DFT results

r2SCAN+rVV10 run on ordered La2Sn0.5Ge0.5Te (P2/m) finished: Te 5s contribution to N(E_F) in states per eV per Te atom = 0.00, Te 5p contribution to N(E_F) in states per eV per Te atom = 0.039
r2SCAN meta-GGA run on intermetallic MoAl3 (Immm) finished: 4d-projected electron count per Mo site in the occupied bands = 5.8, occupied Mo 4d band center relative to the Fermi level = -2.82 eV, 3p-projected electron count per Al site in the occupied bands = 2.1, occupied Al 3p band center relative to the Fermi level = -4.71 eV
r2SCAN meta-GGA run on intermetallic Tb2Co3Ga9 (Cmcm) finished: volume = 15 A^3/atom
r2SCAN meta-GGA run on Zr12InSn3 (P4/mmm) finished: plasma energy = 3.27 eV, √⟨v_F²⟩ = 3.40 ×10⁵ m/s, ρ_0λ product = 17.1 ×10⁻¹⁶ Ω m², ω_p,min = 3.11 eV, ħω_p (max) = 3.35 eV, ρλ along the most favorable axis = 16.2 ×10⁻¹⁶ Ω m²